formula, symmetry, case, method, computed band gap [eV]
In3GaSe3S, "Cm, monoclinic", +1.5% [001] uniaxial strain, HISS, 1.6
D022 VNi3, -, -, r²SCAN, 0.0
Sb2Ga2Al3As7, "R3m, rhombohedral", -, HSE06, 0.0
ordered W0.5Mo0.5O2, "Imm2, orthorhombic", -, PBEsol, 0.0
TiRhAs, "F-43m, cubic", "[111] axis strained by +2%, remaining dimensions unchanged", LAK, 1.0
W2Ta, "Cmcm, orthorhombic", -, optB88-vdW, 0.0
Li2CuVS3Se, "Cm, monoclinic", -, HSEsol, 2.3
InAl4P4As, "R3m, rhombohedral", +2% [1-100] uniaxial strain, PBEsol, 1.1
RbCl2F, "P4/mmm, tetragonal", -0.5% [100] uniaxial strain, vdW-DF-C09, 2.0
SrZn2As2, "I4/mmm, tetragonal", -, HSE06, 0.7
CsHS, "P2_1/m, monoclinic", -, HISS+SOC, 4.7
Y3GeTe2, "C2/m, monoclinic", -, HSE06, 0.0